DFT results

RPBE on r2SCAN geometries run on Al2Pt (space group Fm-3m, No. 225), chromium diffusion via vacancies, Al sublattice, paired with V_Al, rich limits at the elemental references or the onset of spontaneous vacancy formation, other compounds not considered (remark: the same calculation in r2SCAN missed its lab check; diffusion in real samples may be far faster) finished: Q with thermal equilibrium vacancies (Pt-rich limit) = 1.70 eV, Q with thermal equilibrium vacancies (Al-rich limit) = 3.02 eV